(101)-oriented α-cristobalite SiO$_2$ with 4.9 single surface silanol groups per square nanometer, etch step (*O)3Ti(OH) + HCl(g) → (*O)3TiCl + H2O(g) (HCl replacing OH; Ti in place of the reacting Si atom), simulation cell of 1.63 nm² / r2SCAN+rVV10 / length of the newly formed Ti–Cl bond in the product 2.22 Å
β-Si3N4(0001) with 6.0 NH2 and 6.0 NH per nm², etch step (*N)2(*NH)Ti(NH2) + HCl(g) → (*N)2(*NH)TiCl + NH3(g) (HCl replacing NH2; Ti in place of the reacting Si atom), 1.50 nm² cell / r2SCAN+rVV10 / length of the newly formed Ti–Cl bond in the product 2.32 Å